HSE06+BSE gives monoclinic lutetium tantalate (#13) (under uniaxial strain of +1.6% in the [010] direction) (remark: doubtful) an E_B of the lowest-lying direct exciton of 1.073 eV, a lowest bright exciton energy of 5.192 eV and a refractive index at λ = 589 nm from the Bethe–Salpeter equation of 2.178.